Calculated properties

Si40O70 model of amorphous SiOₓ with x = 1.75, reaction Si-O + H2 → Si-H + H-O of one molecule with one Si-O bond, encounter complex before reaction at one typical 1.61 Å bond, first shell of attacked Si: 4 O, of departing O: 2 Si, angle at O 123°; r2SCAN+rVV10 (remark: the glass is a bond-switching model); q_Bader(attacked Si): 3.27 e; q_Bader(leaving O): -1.62 e; AIM charge on the attacking hydrogen atom from the reactant molecule: -0.01 e; Bader effective charge of the H atom that undergoes transfer: 0.01 e
densified a-SiO2, reaction Si-O + HCl → Si-Cl + H-O of one molecule with one Si-O bond, at one typical 1.62 Å bond of the attacked SiO4 unit, leaving O shared by 2 Si with a bond angle of 139°, product-state values; r2SCAN+rVV10 (remark: the glass is a bond-switching model; the attacked bond doesn't fully break); q_Bader(attacked Si): 3.23 e; q_Bader(leaving O): -1.56 e; q_Bader(Cl of the molecule): -0.76 e; Bader effective charge of the H atom that undergoes transfer: 0.70 e